Simulation summary

A freestanding sheet of monoclinic W2MoS3Se3 (space group No. 8) (2 monolayers) was studied in vdW-DF-cx (remark: doubtful), where its VBM depth below vacuum equals 5.03 eV.
Within PBEsol+D3(BJ), a freestanding sheet of hexagonal Hg3AsSe3SI (space group No. 186) (3 monolayers) (remark: doubtful) is found to have a VBM depth below vacuum of 4.74 eV.
The (11-20) surface of Ga2NAs (space group P3m1) (5.4 Å film) was studied in GGA-PBE, where its VBM depth below vacuum equals 5.06 eV.
Within rVV10, the tetragonal SrNi2As2 (101) surface (space group No. 139) (3.9 Å thick film) is found to have a VBM depth below vacuum of 4.75 eV.